DFT results

According to r2SCAN on HSE06 geometries, a Si antisite on the C site complexed with C-site Cl (SiC–ClC) in 4H-SiC (4H host, one h and one k site of the C sublattice, +2 charge state, spin-1/2, near-Cs symmetry) has a net unpaired spin on all carbon atoms combined of 0.27 electrons, a net unpaired spin on all chlorine atoms combined of 0.02 electrons and a net unpaired spin on all silicon atoms combined of 0.71 electrons.